Computed values

- orthorhombic Ni3Si4(100) surface in Pnma, treated as non-magnetic: r2SCAN work function 4.31 eV
- Cu2CdSiTe2Se2 in C2, (100) surface: HSE06, as a correction to r²SCAN+rVV10 ionisation energy by HSE06 5.03 eV, electron affinity by HSE06 at the most stable face 3.67 eV
- trigonal Ni2PbF9 in P321: r2SCAN theoretical least direct gap 0.31 eV
- Hf4TaN4 in I4/m, interstitial Al: r2SCAN binding energy of one added Al atom -4.92 eV, voltage for one added Al atom -1.64 V, volume that one added Al atom takes up 15.6 Å³, change of the cell's net moment with one Al atom added 0.00 μB
- rhombohedral ZrAg2TeO6(01-15) surface in R-3: r2SCAN (remark: may be polar) surface energy 1.22 J/m²
- monoclinic V2PdO6 in C2/c: HSE06 theoretical least direct gap 2.01 eV
- cubic NiFeV6 in Pm-3: r2SCAN energy of formation -0.13 eV per atom
- BaScO3 in Pm-3m, neutral O vacancy, O-rich: r2SCAN defect formation energy -0.53 eV
- tetragonal ordered Hg0.4Cd0.4Zn0.2Te in I-4m2, Mn_{i}: r²SCAN+rVV10 (remark: with one Hg atom pushed out of its site, may include the filling of a band, with the framework broken) binding energy of one added Mn atom -0.54 eV
- Nd3ZnN in Pm-3m: r2SCAN bulk modulus 76 GPa
- tetragonal ordered ZnSn0.5Si0.5P2 in I-4: DD-RSH-CAM with spin-orbit coupling theoretical band gap 2.01 eV
- hexagonal Ga3Pd2La in P6/mmm, neutral V_{Pd}, Pd-rich limit: r2SCAN defect formation energy 1.41 eV
- Ta2FeAl3 in P63/mmc: r2SCAN spin polarisation of the current, negative for the minority spin 0.00 %, lowest plasma frequency of any direction 2.57 eV, highest plasma frequency of any direction 2.66 eV, resistivity times mean free path 25.7 10⁻¹⁶ Ω m², resistivity times mean free path, along the best axis 24.8 10⁻¹⁶ Ω m², resistivity times mean free path, along the worst axis 26.1 10⁻¹⁶ Ω m²
- tetragonal ZrGe2O6 in P4_2/mnm, ion: H, by: interstitial, directions: 1: r²SCAN (on a learned potential's structures, which DFT didn't relax again where its forces were small, with any size correction from that potential's own relaxations) migration barrier for interstitial H along the easiest path 0.877 eV
- monoclinic Bi4Ge5IrO18 in Pm: r2SCAN theoretical band gap 1.28 eV
- orthorhombic Ni4Pa3Si4 in Immm: r2SCAN energy of formation -0.76 eV per atom
- hexagonal MnSr3N3(10-12) surface in P6_3/m: r2SCAN surface energy 0.78 J/m²
- cubic ordered Mg0.75Zn0.25O in P-43m: r2SCAN net moment 0.00 μB per atom
- orthorhombic TiBa2S4 in Pnma: r2SCAN energy of formation -2.13 eV per atom
- spinel Co3S4(100) surface: RPBE (remark: on (100), next to Co and S) barrier to splitting gaseous H2 in RPBE 0.94 eV, transition-state energy for splitting H2 in RPBE 0.94 eV, energy of H2's fragments side by side in RPBE 0.51 eV
- Mg4TeO7 in F-43m: HSE06 with spin-orbit coupling where it matters, over all directions mean electron mass 0.34 electron masses
- monoclinic Ni8La15O32 in Cm: r2SCAN shear modulus 71 GPa, Young's modulus 183 GPa
- monoclinic AlCdAgTe3 in Cm: HSE06+D3 net moment 0.00 μB per atom
- ScRu2Sb in Fm-3m: r²SCAN+rVV10 volume 15.8 Å³ per atom
- wurtzite AlN, Cd_{Al}: r²SCAN, against HSE06's band edges defect's acceptor level, above the valence-band top 1.33 eV, defect's deepest level, from the nearer band edge 1.33 eV
- CaFe2I8 in C2/m: r2SCAN density 3.98 g/cm³, energy above competing phases 6 meV/atom, cohesive energy 2.70 eV/atom
- rhombohedral RhSc16Bi15O48 in R3: r2SCAN net moment 0.00 μB per atom
- hexagonal Zr32Al4Ga4CN24 in P-6m2, treated as non-magnetic: r2SCAN density 6.67 g/cm³, cohesive energy 6.65 eV/atom, states at Fermi level 0.231 per eV per atom
- trigonal Ca2SrO3 in P-3m1, neutral V_{O}, O-rich limit: r2SCAN defect formation energy 7.16 eV
- SrSn3 in R-3m: r2SCAN energy of formation -0.39 eV per atom
- tetragonal CuCePN in P4/nmm: r2SCAN density 6.50 g/cm³, energy above competing phases 97 meV/atom, cohesive energy 5.06 eV/atom, states at Fermi level 0.43 per eV per atom
- hexagonal MoZrN2(10-15) surface in P6_3/mmc: r2SCAN surface energy 1.23 J/m²